DFT results

wurtzite-stannite Cu2CdGeS4 (Pmn21) by a search for surface states (r2SCAN) => computed band gap at the surface 0.81 eV
monoclinic Sr2SiO4, face: (1 0 -1) by a search for surface states (r2SCAN) => computed band gap at the surface 4.01 eV
pyrochlore Lu2Sn2O7 by a search for surface states (r2SCAN) (remark: may differ on a face or cut of like energy; a learned potential puts a cut that couldn't be used 0.33 J/m² lower) => computed band gap at the surface 0.65 eV
Mg2SnO4 (Pbam), face: (1 1 1) by a search for surface states (r2SCAN) => computed band gap at the surface 2.91 eV
Be2GeSiP4 (I-4) by a search for surface states (r2SCAN) => computed band gap at the surface 0.75 eV
anglesite (PbSO4) (No. 62), face: (0 0 1) by a search for surface states (r2SCAN) => computed band gap at the surface 4.53 eV
MgSn(BO3)2 (No. 148), face: (1 0 4), atoms: as cut by a search for surface states (r2SCAN) => computed band gap at the surface 1.76 eV